First-principles data

| Formula | Space group | System | Method | Mean tensile surface stress (τ_11 + τ_22)/2 [N/m] |
|---|---|---|---|---|
| (101̄1)-oriented Al₄Zr₃C₆ surface | #166 | outermost layer C, subsurface Zr and Al | r2SCAN meta-GGA | -0.2 |